{"formula": "monoclinic TaTiCa₂O₆", "sg": "P2₁/m, No. 11", "xc": "r2SCAN+U", "spacing between the uppermost valence band and the next one of like spin [eV]": 0.00}
{"formula": "Tb2Ru3Ge5", "sg": "Ibam", "xc": "r²SCAN", "abs. cross section per particle volume (small sphere in water, 400–700 nm) [μm²/μm³]": 11, "abs. cross section per particle volume (small sphere in water, 700–1350 nm) [μm²/μm³]": 5.0}
{"formula": "tetragonal Pd₁₂Mn₃W", "sg": "P4/mmm, No. 123", "xc": "r²SCAN", "Drude plasma energy ħΩ_p [eV]": 2.93, "square root of the mean-square Fermi velocity [×10⁵ m/s]": 3.07, "ρ_0 × λ [×10⁻¹⁶ Ω m²]": 20.5, "lowest free-carrier plasma energy [eV]": 2.37, "highest plasma frequency ω_p in any direction [eV]": 3.17, "figure of merit ρλ along the optimal transport axis [×10⁻¹⁶ Ω m²]": 18.3}
{"formula": "trigonal MgAg₂Rb₃Br₉", "sg": "P3̄m1, No. 164", "xc": "r2SCAN+rVV10", "4p orbital population per Rb atom (occupied states)": 6.0, "occupied Rb 4p band center relative to the Fermi level [eV]": -9.83, "4d orbital population per Ag atom (occupied states)": 9.6, "occupied Ag 4d band center relative to the Fermi level [eV]": -3.75, "4p orbital population per Br atom (occupied states)": 5.6, "occupied Br 4p band center relative to the Fermi level [eV]": -1.94}
{"formula": "Ca3MgRh", "sg": "C2/m", "xc": "r²SCAN", "Ca 3d partial density of states at the Fermi level per eV per Ca atom": 0.43, "Rh 4d partial density of states at the Fermi level per eV per Rh atom": 0.23}
{"formula": "Ti4ZnSn", "sg": "Pmmn", "xc": "r²SCAN", "formation enthalpy [eV atom⁻¹]": -0.2}
{"formula": "TaPd4Pt4", "sg": "I4/mmm", "xc": "r²SCAN", "5d orbital population per Ta atom (occupied states)": 3.6, "occupied Ta 5d band center relative to the Fermi level [eV]": -3.82, "4d orbital population per Pd atom (occupied states)": 9.2, "occupied Pd 4d band center relative to the Fermi level [eV]": -2.91, "5d orbital population per Pt atom (occupied states)": 9.0, "occupied Pt 5d band center relative to the Fermi level [eV]": -3.40}
{"formula": "rhombohedral PaCd₂TlO₆", "sg": "R3, No. 146", "xc": "r²SCAN", "6d orbital population per Pa atom (occupied states)": 1.7, "protactinium 6d band centre (filled states only, valence band top at zero) [eV]": -3.16, "5f orbital population per Pa atom (occupied states)": 1.5, "protactinium 5f band centre (filled states only, valence band top at zero) [eV]": -1.67, "2p orbital population per O atom (occupied states)": 4.9, "oxygen 2p band centre (filled states only, valence band top at zero) [eV]": -1.93}
{"formula": "rhombohedral PdRh₂Y₄", "sg": "R3̄m, No. 166", "xc": "r²SCAN", "Y–Rh nearest-neighbor distance [Å]": 2.94, "Y–Pd nearest-neighbor distance [Å]": 2.98}
{"formula": "rhombohedral AgPt₃Sc₄", "sg": "R3̄m, No. 166", "xc": "r²SCAN", "CIE 1976 lightness": 72, "a* value": 5, "CIE 1976 b* coordinate": 29, "CIELAB chroma C*": 29}
{"formula": "trigonal lithium potassium sulphate", "xc": "r²SCAN", "EFG V_zz (K) [×10²¹ V/m²]": -1.50, "K-site field-gradient asymmetry parameter": 0.01, "size of the K NMR quadrupolar coupling C_Q [MHz]": 2.19, "highest-frequency K NQR line [MHz]": 1.09, "EFG V_zz (Li) [×10²¹ V/m²]": 0.053, "Li-site field-gradient asymmetry parameter": 0.00}
{"formula": "Rb2PtNp3O12", "sg": "R-3m", "xc": "r²SCAN", "cell volume per atom [Å3/atom]": 17}